Calculated properties

1. Al2O3 on the cation-terminated (001) face of In0.5Ga0.5As, O atom (bonded to 4 Al at 1.86 to 2.05 Å; 5.2 Å from the defect's centre; 5.2 Å into the amorphous Al2O3 from the interface) at an O vacancy (charge +2; 5.8 Å into the amorphous Al2O3 from the interface) in a stack: HSE06 ΔSCF (remark: atoms' shifts narrowly missed their lab check; one small model of the interface; the alloy is an ordered stand-in; atoms move off their sites) core-level O 1s binding-energy shift (relative to the mean line inside the amorphous Al2O3 without the defect) 1.59 eV
2. H2O2 on dehydrated amorphous SiO2 with strained, exposed Si and 1.4 free OH/nm², adsorbed as the whole molecule, 0.69 per square nanometre: r2SCAN+rVV10 (remark: one small patch, and a learned potential made the glass; the surface is metastable, as it has a lower form) shortest bond from adsorbate O to surface Si 1.82 Å, shortest hydrogen bond (O-H···O, from the adsorbate's H to the acceptor) 1.62 Å, largest change in O-H bond length on adsorption 0.048 Å, largest change in O-O bond length on adsorption 0.005 Å
3. cleavage of the Si–H bond in Si(SiH3)3-H (Si cluster model) by aqueous H2F3⁻, 3 additional explicit H₂O, etchant at 1 mol L⁻¹, associative reaction path: ωB97M-V/C-PCM//B3LYP-D4 (remark: this method missed its lab check; the change with temperature is unreliable) log10 of the Eyring rate per bond in s⁻¹ (80 °C, 1 mol/L of etchant) -3.0
4. hydrolytic Si–N scission mediated by aqueous H2SO4 in a Si(NHSiH3)2F-NHSiH3 cluster representing silicon nitride, with 3 extra water molecules treated explicitly, 1 mol L⁻¹ preassembled etchant, via an associative pathway: PBE0-D3(BJ)/SMD//B3LYP-D4 (remark: this method missed its lab check; no saddle was found, so a constrained structure stands in for it) Gibbs energy of the first transition state relative to the separated reactants (Si-O forms, 25 °C) 42.3 kJ/mol
5. interstitial H in amorphous In-Ga-Zn oxide (In:Ga:Zn = 1:2:1), charge -1, as a hydroxyl whose O is bonded to Ga at 1.88 Å, Ga at 2.20 Å, Zn at 2.22 Å, with the next O 2.5 Å from H: r2SCAN (remark: a learned potential made the glass; this method's wavenumbers just missed their lab check) harmonic O-H stretch wavenumber 3686 cm-1, O-H bond length 0.969 Å, Bader charge of H 0.59 e
6. 2H-tungsten(IV) selenide (space group P6_3/mmc, hexagonal), substitutional Ge impurity at the Se site: r2SCAN+rVV10 with HSE06 band edges transition level above valence band (0/-1) 0.47 eV, transition level below conduction band (0/-1) 1.03 eV, transition level above valence band (-1/-2) 1.12 eV, transition level below conduction band (-1/-2) 0.39 eV
7. polar tetragonal (P4mm) BaTiO3(001) slab between the (001) faces of two short-circuited iridium electrodes, 17 cation planes thick, ending in TiO2, fcc Ir strained to fit the film, abrupt single-domain model: r2SCAN+rVV10 (remark: not checked against measurements) out-of-plane strain in the film's middle (relative to the bulk at the same in-plane lattice) -1.0 %, mean out-of-plane polar cation-anion offset in the bulk 0.14 Å
8. θ-CuAl2 (101)[010] STGB with interstitial N, solute coverage 4.34 atoms/nm²: r2SCAN + Landauer transport (remark: this method missed its lab check on pure metals' clean boundaries; a lower structure of the clean boundary exists; may not be converged) specific resistance added to the clean boundary's 0.276 fΩ m², specific resistance 0.945 fΩ m², mean electron reflection probability 48.0 %, Landauer conductance per area 0.5079 ×10¹⁵ S/m²
9. Si(100)-(2×1) slab with one OH at the same end of every dimer in a row and one H at the opposite end, surface O atom (bonded to 2 H; donating an H bond to F, donating an H bond to O; 1.0 Å above the adsorbate-free surface's top heavy atom) beside reacted XeF2 (split into Xe (with no bond to the surface) and 2 × F (on Si)), adsorbate coverage of 0.85 per nm²: r2SCAN on r2SCAN+rVV10 geometries (remark: other products may be lower) Bader charge of O (ground state) -1.30 e, Bader charge of O (with the core hole, counting its charge) -0.99 e
10. the gas-phase reaction GeH3(NHtBu) → GeH3 + NHtBu: a collision-limit estimate on PBE0-D3(BJ) (remark: not checked against measurements) log10 of an upper bound on the high-pressure rate constant in s⁻¹ (200 °C) -15.4, log10 of an upper bound on the high-pressure rate constant in s⁻¹ (300 °C) -9.4, log10 of an upper bound on the high-pressure rate constant in s⁻¹ (400 °C) -5.2
11. 2H-moly disulfide (space group P6_3/mmc, hexagonal), H interstitial defect, 2H polytype, at the measured lattice, charge +1, C3v symmetry, atom: the defect's H, with 1 S as neighbours: r2SCAN single-atom (Einstein) wavenumber (stiffest axis, with all other atoms held) 2420 cm-1, single-atom (Einstein) wavenumber (middle axis, with all other atoms held) 467 cm-1, single-atom (Einstein) wavenumber (softest axis, with all other atoms held) 447 cm-1
12. polar o-Hf0.5Zr0.5O2 with 6.25% of the cations replaced by La and 1.56% of the O sites left vacant as compensation, biaxially strained (+2%) (111) film, single Hf15Zr15La2O63 SQS, coherent polarization reversal by exchange of the polar and nonpolar spacer layers: r2SCAN+rVV10 mean travel of the anions relative to the cations 0.443 Å, effective charge of an anion over its travel -1.95 e